DFT results

* TiS2 (space group P63/mmc), sheet, 1 layer: LDA CBM depth below vacuum 6.3 eV
* MoSeTe (space group No. 8), freestanding sheet, 1 layer: vdW-DF-C09 (remark: doubtful) CBM depth below vacuum 4.3 eV